Calculated properties

With hybrid DFT (HSE06), we obtain for a substitutional boron impurity at the carbon site neighboring a substitutional scandium impurity at the silicon site in 4H-silicon carbide (P63mc, no. 186) (4H polytype, charge -1, spin 1/2, on the hexagonal site of C and the quasi-cubic site of Si, about Cs symmetry, nucleus: Si with 4 C at 1.88 to 1.89 Å, 3.28 Å from the atom with the most spin) (remark: the isotropic part lacks core polarization) an A_iso(²⁹Si) of -14.0 MHz and an anisotropic ²⁹Si hyperfine constant b (A∥ = a + 2b) of -0.77 MHz.

Calculations on an O vacancy with added 2 H near the interface of orthorhombic Hf0.5Zr0.5O2(100) on amorphous SiO2 (0.6 Å into the amorphous SiO2 from interface 1) with hybrid DFT (HSE06) (remark: one site in one model; this method missed its lab check) yield an isotropic 91Zr hyperfine parameter at the most spin-polarized atom in charge state +1 of -120.9 MHz.

Calculations on the reaction Al(CH3)* + H* → Al* + CH4* on Al-terminated D023-ZrAl3(110) with RPBE//rev-vdW-DF2 yield an activation barrier with respect to the separately adsorbed reactants of 1.92 eV.

With DFT (r2SCAN), we obtain for an In dangling bond (backed by two P and one O) near the interface of HfO2 on In-terminated InP(001) (0.9 Å into the InP from interface 2, the lower cation-terminated (001) face of InP against HfO2, total charge 0, reaction: In-H → bare In + H in a nearby bond) (remark: one path at one site in one model; the bonds that change differ from those named; the products have a lower arrangement; not checked against measurements) a reverse energy barrier of 0.79 eV and a reaction energy (negative = exothermic) of 0.96 eV.

With PBEsol on r2SCAN+rVV10 geometries, we obtain for a short-circuited metal-ferroelectric-metal capacitor with (001)-oriented Pca21 Hf0.5Zr0.5O2 and RuAl(110) electrodes (8 cation planes thick, ordered alloy, CsCl-type RuAl strained to fit the film, abrupt single-domain model, polarization counted from cubic fluorite, with 1/2 H added for each outermost cation at its top interface) (remark: not checked against measurements) a difference in average electron barrier height of the two interfaces (polarization up minus down) of 0.14 eV and an up-polarity energy with respect to down polarity of 0.02 J/m^2.

With HSE06-D3//r2SCAN+rVV10, we obtain for N2 adsorbed on Ge(100)-(2×1) with one OH and one H per dimer, all OH on the same side of the row (adsorbed as the whole molecule, 0.78 per square nanometre) (remark: not checked against measurements) an adsorbate binding energy E_b (more negative = stronger binding) of -0.15 eV.

Calculations on the band of the symmetric N-H stretch of hydrogen-bonded NH2 bonded to Si (mixed with the antisymmetric N-H stretch of weakly hydrogen-bonded NH2 bonded to Si; one mode per cell) at the reacting site before the step N-H* + SiMe3(NMe2) → N-SiMe3* + HNMe2 on amorphous Si3N4 with 4.3 NH2 and 4.3 NH per nm² (1.2 nm² cell) with r2SCAN+rVV10 (remark: one small patch, and a learned potential made the glass) yield a d_avg of the bonds involved in the stretching mode of 1.008 angstrom, an axial component of the bond's Cartesian interatomic force constant of 42.7 eV/Å², a weight of the assigned motion in the band of 50 % and a hydrogen-bonding distance r(H···N) of 2.13 angstrom.

Calculations on gaseous GeMeBr3 (name: tribromo(methyl)germane) with G0W0@ωB97X-D3(BJ)//ωB97X-D3(BJ) (remark: not checked against measurements) yield a binding energy of occupied level 7 counted down from the HOMO, degenerate levels counted once of 23.5 eV, a binding energy of occupied level 8 counted down from the HOMO, degenerate levels counted once of 24.2 eV and a binding energy of occupied level 9 counted down from the HOMO, degenerate levels counted once of 25.2 eV.